DFT results

Compound; Symmetry; System; Functional; Remark; Result; lab value
Pb2V3O9; Cc, No. 9; (130)-oriented surface; r2SCAN+U; may be polar; surface energy 0.66 J m-2; -
beta-Nb2C; -; -; r2SCAN; -; "ρ_calc 7.80 g/cc; cohesive energy (E_coh) 7.40 eV/atom; DOS at E_F 0.367 per eV per atom"; "Nb2C (L'3 type, P63/mmc): density 7.791 g/cm³ (X-ray density); Nb2C (hexagonal, P63/mmc): cohesive energy 8.1 eV per atom (atomization energy from thermochemical data at 298 K)"
Nb2Co3Ga; P6_3/mmc, No. 194; (11-22)-oriented surface; r2SCAN; -; vacuum work function 4.31 eV; -
HfZn; Pm-3m, No. 221; face: (1 0 0); r2SCAN; -; "minimum surface energy among terminations of the (100) plane 1.67 J m-2; (100) work function for the energetically most favorable termination 4.25 eV"; -